First-principles data

Q: What does DD-PBE0 on HSE06 geometries give for a nearest-neighbor Sb_Si–V_Si pair in elemental silicon (charge -2, spin 1/2, about D3d symmetry, nucleus: Si with 4 Si at 2.35 to 2.36 Å, 3.92 Å from the atom with the most spin, mean of 12 alike) (remark: probably depends on the cell's size; sensitive to the k-mesh)?
A: The spin-up minus spin-down electron count in the atom's Voronoi cell is 0.005 electrons.

Task: estimate the DD-PBE0 on HSE06 geometries result for a Fe_Si center in 4H-carborundum (4H polytype, charge 0, spin 2, on the hexagonal site of Si, about Cs symmetry, nucleus: Si with 4 C at 1.86 to 1.89 Å, 3.09 Å from the atom with the most spin, the higher in isotropic coupling's size of 2 such).
Answer: spin-up minus spin-down electron count in the atom's Voronoi cell 0.024 electrons

Task: estimate the DD-PBE0 on HSE06 geometries result for a nearest-neighbor P_Si–H_i pair in β-trisilicon tetranitride (No. 176) (charge +1, spin 1/2, about C1 symmetry, nucleus: P with 4 N at 1.65 to 1.66 Å, part of the defect, 3.11 Å from the atom with the most spin) (remark: this charge is never the stable one).
Answer: spin-up minus spin-down electron count in the atom's Voronoi cell 0.001 electrons

Q: What does r²SCAN on HSE06 geometries give for a Ni_Hf center in m-hafnium dioxide (charge +2, spin 1, about C1 symmetry, nucleus: Hf with 7 O at 2.02 to 2.33 Å, 2.33 Å from the atom with the most spin) (remark: a lower, rearranged state exists)?
A: The spin-up minus spin-down electron count in the atom's Voronoi cell is -0.020 electrons.

Task: estimate the DD-PBE0 on HSE06 geometries result for a V_O center in hexagonal lanthanum(III) oxide (No. 164) (charge -1, spin 1/2, on the O site with 6 La at a mean 2.73 Å, about C3v symmetry, nucleus: La with 7 O at 2.37 to 2.82 Å, with the most spin, mean of 3 alike) (remark: this charge is never the stable one; the defect's images may have set the spin's place).
Answer: spin-up minus spin-down electron count in the atom's Voronoi cell 0.079 electrons

Task: estimate the DD-PBE0 on HSE06 geometries result for a nearest-neighbor B_Si–Mg_Si pair in α-quartz silicon dioxide (No. 154) (charge -2, spin 1/2, about C1 symmetry, nucleus: Si with 4 O at 1.59 to 1.64 Å, 3.73 Å from the atom with the most spin).
Answer: spin-up minus spin-down electron count in the atom's Voronoi cell 0.000 electrons